DFT results

Formula, System, Theory, Remark, Total energy minus that of the AbA BaC stacking sequence [meV per unit cell], Interlayer gap Δz between the interfacial atomic planes [Å]
antiparallel bilayer of HfS2 on H-MoTe2 midway between AbA BaC and AbA CbA stacking, "stacking notation starts at the bottom, capitals mark anions, common in-plane lattice imposed on the layers", rev-vdW-DF2, "not checked against measurements; rough, as the gap is nearly or fully closed; sensitive to the choice of valence shells", 8.40, 3.303